DFT results

MoWCo6 (Cmmm) by PET-OMat-S (machine-learned potential) -> shear modulus (Hill average) 118.6 GPa, Young's modulus (Hill average) 301.9 GPa, highest zone-centre vibration of the computed cell 249.1 cm⁻¹, energy of mixing from MoCo3 and WCo3 in the I4/mmm structure 0.525 meV/atom, Poisson's ratio (Hill average) 0.273, longitudinal speed of sound in a polycrystal 5.804 km/s
triclinic NaLi2H3I2ClBr3 (P1, #1) by DD-RSH-CAM+SOC -> calculated band gap 6.61 eV
rhombohedral FeScF6 (R-3, #148) by PBEsol+DMFT -> largest lasting moment of a d shell in the paramagnet 4.806 μB, largest instantaneous moment of a d shell 4.824 μB
tetragonal SnSi5 (I-4m2, #119) by PET-OMAD-S (machine-learned potential) (remark: without LO-TO splitting) -> top optical phonon 472 cm-1